Calculated properties

Within DFT-PBEsol, tetragonal Eu₄OSb₂ (I4/mmm, #139) is found to have a ΔHf of -1.67 eV atom⁻¹. Within mBJ+SOC, cubic F₃HgTl (Pm-3m, #221) is found to have a conduction-band effective mass of 0.87 m_0. Within DFT-PBEsol, monoclinic Cd₃Se₃Te₂Zn₂ (Cm, #8) is found to have a conduction-band effective mass of 0.06 m_0. Within DFT (r2SCAN), tetragonal Hf₄MoPb₂W (P4/mmm, #123) (+3% biaxial strain in the (100) plane) is found to have a unit cell dimension c of 6.732 Å, a ρ of 13.98 g/cm3, an average distance from each atom to its closest neighbor of 2.898 Å, a shortest Pb nearest-neighbour distance of 3.051 Å, a longest Pb–neighbour distance in the first coordination sphere of 3.528 Å and an out-of-plane strain ε⊥ for the (100) orientation of -3.065 %. Within hybrid DFT (HSE06), rocksalt HfN (+2.4% uniaxial strain along [111], other dimensions held) is found to have a D(E) averaged from about 0.2 eV below to about 0.2 eV above EF of 0.269 states/eV per atom, an average electron speed at the Fermi level of 12.04 10⁵ m/s, a strain energy Es of 9.287 meV/atom and an axial stress under uniaxial loading (tensile positive) of 10.31 GPa. Within DFT-PBEsol, rhombohedral Cl₆HgMnNa₂ (R3, #146) is found to have an average volume per atom of 23.5 Å^3/atom. Within HSE06+D3, FeGaI6 (Cm) (at 1 GPa) is found to have a magnetic moment of 0.62 μB per atom. Within DFT (r2SCAN), monoclinic As₂La₄NbTe (P2/m, #10) (on the lattice of La4SbAs2Te) is found to have a θD from the mean sound velocity of 209.4 K. Within DFT (r2SCAN), Mg5PdIn2 (I4/mmm) (-0.5% biaxial strain in the (001) plane) is found to have an average volume per atom of 20.0 Å^3/atom. BiInO3 (Pna21) (+1.5% biaxial strain in the (100) plane) was studied in hybrid DFT (HSE06), where its lowest photon energy hν with α ≥ 10 μm⁻¹ equals 4.330 eV, its optical reflectivity at a wavelength of 589 nm equals 15.65 %, its refractive index at 589 nm equals 2.309, its Im(ñ) at 589 nm equals 0.000, its refractive index at 193 nm equals 2.199 and its Im(ñ) at 193 nm equals 1.395. Within GAM, tetragonal Cs₂F₅In (P4/mmm, #123) (-1.5% biaxial strain in the (001) plane) is found to have a strain energy Es of 1.491 meV/atom and an average in-plane stress (tensile positive) of -0.498 GPa. Within PET-MAD-S 1.6 (machine-learned potential), Cs2AgBiBr6 (Fm-3m) is found to have an average volume per atom of 36.4 Å^3/atom.